DFT results

| Compound | Space group | Case | Method | Remark | Result |
|---|---|---|---|---|---|
| RuIr2Cu2Al4 (100) | I-4m2 | 6.1 Å film | HSE | - | computed VBM–CBM gap 0.00 eV |
| HfTaCN | P3m1 | - | EV93 | - | density of states within about 0.2 eV of the Fermi energy 0.200 states/eV per atom; mean carrier speed at the Fermi energy 4.837 10⁵ m/s |
| VCu5Al2 | Pmmm | Al_Cu[0] center (next to 4 Al, 2 Cu and 2 V), 32-atom cell, from the pure elements | HSE | doubtful: it includes the strain energy of another functional's geometry | defect formation enthalpy ΔH_f 0.30 eV |
| D019 Ni3In | - | Pt_Ni center, 1 in 18 | GGA-PBEsol | - | density of states within about 0.4 eV of the Fermi energy 1.144 states/eV per atom; spin polarization near the Fermi level -19.07 %; maximum atom-resolved spin moment 0.210 Bohr magnetons |
| NbRu3Co2Al4 | P4mm | - | BEEF-vdW | doubtful: it includes the strain energy of another functional's geometry | formation energy -0.55 eV atom⁻¹ |
| HfTiZrS3Se3 | R3 | - | rev-vdW-DF2 | - | formation energy referenced to the R3 phases of Hf2ZrS3Se3 and Ti2ZrS3Se3 6.772 meV per atom |
| IrSb2 | P2_1/c | - | SCAN | - | computed lowest direct bandgap 0.834 eV |
| Al5As4Sb | Imm2 | - | HSE | - | computed VBM–CBM gap 1.53 eV |